According to GGA-PBEsol, Mg_{Ga} in GaIn₂As₂Sb (P3m1, trigonal) (1 out of 4) has an a of 4.291 angstrom, a length of lattice vector c of 10.72 angstrom, an avg. dopant–NN distance (4 neighbors) of 2.616 angstrom and a ΔV_atom/V_atom of 0.408 %.
According to GGA-PBE, Al_{P}[0] (next to 4 Al) in GaAl₂P₃ (P3m1, trigonal) (vs. pure elements, 24 atoms/cell) (remark: doubtful) has a formation energy of 3.89 eV.